Simulation summary

With rev-vdW-DF2, we obtain for atomic H adsorbed on Ru(0001) precovered with 5.9 N per nm² (1.02 nm² cell) (remark: this method missed its lab check on clean surfaces) a formation energy referenced to gas-phase H₂ of -0.44 eV and a ΔE_ads relative to the clean surface (positive = weaker adsorption) of 0.18 eV.